Computed values

When NiPS3 in C2/m (+1.5% biaxial strain in the (001) plane) is calculated with rVV10, the first-shell Ni bond distance (max.) is 2.486 Å and the relative change in the (001) interplanar spacing is -0.694 %.

When Na2NiO2 in Immm is calculated with PBEsol, the first-shell Ni bond distance (max.) is 1.873 Å.